When gaseous NiO(OH)⁺ (quintet, cation of: hydroxooxonickel) is calculated with ωB97X-D3(BJ) (remark: a ground state's spin is unsure), the minimum Ni–O distance between central atom and ligand is 1.728 Å, the longest Ni(center)–O(ligand) distance is 1.745 Å and the O-Ni-O bond angle is 152 degrees.

When a C atom (in C12H31MoN4; bonded to 3 H and C; C-C 1.53 Å; one of 3 alike) of the adsorbed product of the step O-H* + Mo(NtBu)2(NMe2)2 → O-Mo(NtBu)(NHtBu)(NMe2)2* on (101)-oriented α-cristobalite SiO2 with a single-silanol surface concentration of 4.9 × 10¹⁴ cm⁻² (adsorbate coverage of 0.61 per nm²) is calculated with PBEsol ΔSCF on r²SCAN+rVV10 geometries (remark: its lab check passed, but had no case like this; the product may have lower forms), the C 1s BE (vs. E_vac of the adsorbate-free surface, one-point calibration to experiment) is 289.96 eV.